{"formula": "MnVSe4", "sg": "P2/m", "xc": "r²SCAN+rVV10", "quadrupole coupling size (V) [MHz]": 5.00, "highest NQR line (V) [MHz]": 1.02}
{"formula": "Sr3Ag3Ga8", "sg": "Immm", "xc": "r²SCAN", "plasma frequency [eV]": 3.87, "rms Fermi velocity [×10⁵ m/s]": 6.25, "resistivity times mean free path [×10⁻¹⁶ Ω m²]": 21.4, "lowest plasma frequency [eV]": 3.52, "highest plasma frequency [eV]": 4.31, "resistivity times mean free path along best axis [×10⁻¹⁶ Ω m²]": 17.0}
{"formula": "Sc5GaAl2", "sg": "I4/mcm", "xc": "r²SCAN", "mean Bader charge (Sc) [e]": 1.27, "mean Bader charge (Ga) [e]": -2.29, "mean Bader charge (Al) [e]": -1.92}
{"formula": "Cs2TlIrBr6", "sg": "Fm-3m", "xc": "r²SCAN+rVV10", "electrons per atom (filled shells, Cs 5p)": 6.0, "band centre from the valence band top (filled shells, Cs 5p) [eV]": -7.56, "electrons per atom (filled shells, Tl 6s)": 1.9, "band centre from the valence band top (filled shells, Tl 6s) [eV]": -4.20, "electrons per atom (filled shells, Tl 6p)": 1.0, "electrons per atom (filled shells, Ir 5d)": 7.6}
{"formula": "TlNpTaO6", "sg": "Imma", "xc": "r²SCAN+U", "field gradient Vzz (Tl) [×10²¹ V/m²]": -11.4, "field gradient's asymmetry (Tl)": 0.36, "field gradient Vzz (Ta) [×10²¹ V/m²]": -14.5, "field gradient's asymmetry (Ta)": 0.13, "quadrupole coupling size (Ta) [MHz]": 1111, "highest NQR line (Ta) [MHz]": 238}
{"formula": "Ca3Rh2Ga9", "sg": "Immm", "xc": "r²SCAN", "interband ε2 (0.5 eV)": 50, "interband ε2 (0.75 eV)": 35, "interband ε2 (1 eV)": 33, "interband ε2 (1.25 eV)": 31, "interband ε2 (1.5 eV)": 25, "interband ε2 (2 eV)": 22}
{"formula": "K3ReO5", "sg": "P3_121", "xc": "r²SCAN", "energy above hull [meV/atom]": 0.0, "cohesive energy [eV/atom]": 4.69, "density [g/cm³]": 4.10, "formation energy with spin-orbit coupling [eV/atom]": -1.982}
{"formula": "GaSn2Sb", "sg": "I-42d", "xc": "r²SCAN+rVV10", "mean Bader charge (Ga) [e]": 0.02, "mean Bader charge (Sn) [e]": 0.18, "mean Bader charge (Sb) [e]": -0.38}
{"formula": "C16H12MnN8", "sg": "C2/c", "xc": "r²SCAN+rVV10", "elastic constant (C44) [GPa]": 6.2, "elastic constant (C55) [GPa]": 9.2, "elastic constant (C66) [GPa]": 2.5, "elastic constant (C15) [GPa]": 10.9, "elastic constant (C25) [GPa]": 4.3, "elastic constant (C35) [GPa]": 10.0}
{"formula": "Ca5Y", "sg": "Cm", "xc": "r²SCAN", "formation energy [eV/atom]": 0.05}
{"formula": "ScPt6Cu", "sg": "P4/mmm", "xc": "r²SCAN", "permittivity at 633 nm (ε1)": 0.47, "permittivity at 633 nm (ε2)": 22}
{"formula": "Fe3Nb(PO4)6", "sg": "R3", "xc": "r²SCAN+U", "field gradient Vzz (Nb) [×10²¹ V/m²]": 1.20, "field gradient's asymmetry (Nb)": 0.00, "quadrupole coupling size (Nb) [MHz]": 9.31, "highest NQR line (Nb) [MHz]": 1.55}
{"formula": "brucite Mg(OH)2", "xc": "r²SCAN+rVV10", "mean Bader charge (Mg) [e]": 1.76, "mean Bader charge (O) [e]": -1.45, "mean Bader charge (H) [e]": 0.57}
{"formula": "BiMoO4Cl", "sg": "C2/m", "xc": "r²SCAN", "energy above hull [meV/atom]": 8, "cohesive energy [eV/atom]": 4.72, "density [g/cm³]": 5.10, "formation energy with spin-orbit coupling [eV/atom]": -1.704}
{"formula": "NbPtGa", "sg": "P-6m2", "xc": "r²SCAN", "field gradient Vzz (Nb) [×10²¹ V/m²]": -12.3, "field gradient's asymmetry (Nb)": 0.00, "quadrupole coupling size (Nb) [MHz]": 94.9, "highest NQR line (Nb) [MHz]": 15.8, "field gradient Vzz (Ga) [×10²¹ V/m²]": 6.41, "field gradient's asymmetry (Ga)": 0.00}
{"formula": "VCu5Al2", "sg": "P4/mmm", "xc": "r²SCAN", "field gradient Vzz (V) [×10²¹ V/m²]": -0.05, "field gradient's asymmetry (V)": 0.00, "quadrupole coupling size (V) [MHz]": 0.068, "highest NQR line (V) [MHz]": 0.015}
{"formula": "Sr3Cu2Zn4", "sg": "C2/m", "xc": "r²SCAN", "states at the Fermi level per eV per atom of its element (Sr 4d)": 0.88, "states at the Fermi level per eV per atom of its element (Cu 3d)": 0.075, "states at the Fermi level per eV per atom of its element (Zn 3d)": 0.007}
{"formula": "α-Ga4GeO8", "xc": "r²SCAN", "elastic constant (C11) [GPa]": 207, "elastic constant (C12) [GPa]": 131, "elastic constant (C13) [GPa]": 125, "elastic constant (C22) [GPa]": 393, "elastic constant (C23) [GPa]": 113, "elastic constant (C33) [GPa]": 330}
{"formula": "Ca8Pt2In", "sg": "C2/m", "xc": "r²SCAN", "unscreened plasma energy of free electrons [eV]": 2.49, "least unscreened plasma energy over polarisations [eV]": 2.30, "lowest plasmon [eV]": 9.68, "plasmonic quality −ε1/ε2 at 633 nm": 0.73, "sunlight absorbed by an opaque piece [%]": 40, "daylight through a 10 nm film [%]": 43}
{"formula": "PbHgF4", "sg": "I4/mcm", "xc": "r²SCAN", "electron density of states mass [m_e]": 0.58, "effective density of conduction states at 300 K [per cm³]": 1.1e+19, "distance to the next conduction band [eV]": 2.09, "hole mass [m_e]": 3.6, "hole density of states mass [m_e]": 7.2, "effective density of valence states at 300 K [per cm³]": 4.9e+20}
{"formula": "Cr4ZnGeC2", "sg": "P-6m2", "xc": "r²SCAN", "bulk modulus [GPa]": 119}
{"formula": "Sr2LaWO6", "sg": "P-1", "xc": "r²SCAN+U shifted to the HSE06 gap", "computed onset above band gap [eV]": 0.44, "onset of direct absorption at 10 per μm [eV]": 1.13, "direct absorption at 589 nm [per μm]": 0.22, "efficiency of an ideal solar cell 0.5 μm thick by direct absorption [%]": 6.1}
{"formula": "RbAg2F3", "sg": "Pmmn", "xc": "r²SCAN shifted to the HSE06 gap", "refractive index at 589 nm (along a)": 1.72, "refractive index at 589 nm (along b)": 1.72, "refractive index at 589 nm (along c)": 1.76}
{"formula": "Ca2Cu4In3", "sg": "Cmce", "xc": "r²SCAN", "mean Bader charge (Ca) [e]": 1.35, "mean Bader charge (Cu) [e]": -0.53, "mean Bader charge (In) [e]": -0.19}